- initially bare (10-10)-oriented AlN after a surface uptake of 9.7 × 10¹⁴ HCl/cm², reaction HCl(g) → HCl(surface, split or whole), cell area 0.93 nm²: HSE06//r2SCAN+rVV10 (remark: not checked against measurements; a rebuilt layer, which a real surface needn't reach) mean reaction energy (from zero up to this coverage) -2.07 eV, mean reaction energy (from 6.5 per nm² up to this coverage) -0.25 eV
- initially bare NiSi(010) surface (Pnma, shortest axis b) at an adsorbed F coverage of 7.1 nm⁻², reaction F(g) → F(surface), cell area 1.13 nm²: r2SCAN+rVV10 (remark: not checked against measurements; a rebuilt layer, which a real surface needn't reach; the starting surface has a lower form) mean reaction energy (from zero up to this coverage) -5.36 eV
- the gas-phase ion-pair formation e⁻ + CH2NH2 → CH2=NH⁺ + H⁻ + e⁻, parent molecule: aminomethyl radical: ωB97M-V//ωB97X-D3(BJ) (remark: not checked against measurements) thermochemical threshold energy at 0 K 10.67 eV
- p(2×2) buckled-dimer reconstruction of clean Si(100), band of the Si-Cl stretch of Cl bonded to Si (mixed with the motion of the slab's own bonds; one mode per cell) at the reacting site after the step MoO2Cl2 → MoO2Cl* + Cl*, simulation cell of 1.2 nm²: rev-vdW-DF2 (remark: the product may have lower forms) mean length of the stretching bonds 2.091 Å
- ZnO, F_O–Vac_Zn complex, spin-1/2 center with charge 0 and roughly C1 symmetry: PBEsol on HSE06 geometries net spin on all the F atoms 0.00 electrons, net spin on all the O atoms 0.86 electrons, net spin on all the Zn atoms 0.14 electrons
- Si4O5N2/Si(001), N atom (bonded to 1 B at 1.53 Å and 2 Si at 1.70 to 1.72 Å; bonded to the added B; 2.1 Å into the amorphous Si4O5N2 from the interface) at a Si dangling bond (backed by two N and one O) with B in place of the Si (charge 0; 1.6 Å into the amorphous Si4O5N2 from the interface) in a stack: PBEsol ΔSCF on HSE06 geometries (remark: atoms' shifts narrowly missed their lab check; one small model of the interface) core-level N 1s binding-energy shift (relative to the same atom without the defect) -0.05 eV, initial-state part of the N 1s shift (relative to the same atom without the defect) -0.05 eV, final-state (screening) part of the N 1s shift (relative to the same atom without the defect) 0.00 eV
- clean copper (111) surface, reaction SiMe3(NHSiMe3) → hmds* + H* (by N-H scission; SiMe3(NHSiMe3) = hexamethyldisilazane), lateral cell area 0.88 nm², under 10 Pa of gas: transition-state theory on optB88-vdW//r2SCAN+rVV10 (remark: r2SCAN+rVV10 missed its lab check on sticking probabilities; crowded by its periodic images; with estimated vibrations) log10 of the rate constant of the reaction from the adsorbed state in s⁻¹ (250 °C) -5.8
- amorphous Si3N4 with 4.3 NH2 and 4.3 NH per 100 Å² of surface, reaction [C4H7O2]* + Ru(tmm)(CO)3 → [C4H7O2]Ru(tmm)(CO)2* + CO (Ru(tmm)(CO)3 = tricarbonyl(trimethylenemethane)ruthenium) at a full inhibitor layer of butanoic acid (bound by nPrCOOH + NH2* → C4H7O2* + NH3; 4.3 per nm²), less one molecule per cell,, supercell area of 1.16 nm²: HSE06-D3(BJ)//r2SCAN+rVV10 (remark: not checked against measurements; its edge-sharing tetrahedra may be unusually reactive; one patch of a glass that a learned potential made; the slab has a lower form) reaction energy (from the separated reactants to the adsorbed products) 1.34 eV, reaction energy (from the separated reactants to the separated products) 1.34 eV